Simulation summary

NiSi2 (nickel disilicide) (space group Fm-3m), Al-for-Si substitution; DFT-PBEsol (remark: not checked against measurements; the real crystal may never be dilute in its defects); formation energy relative to that of Al's most stable site (extreme Ni-rich limit, where a native defect costs no energy) 0.00 eV; formation energy relative to that of Al's most stable site (extreme Si-rich limit, where a native defect costs no energy) 0.00 eV; formation energy relative to that of Al's most stable site (chemical potentials midway between their two extremes) 0.00 eV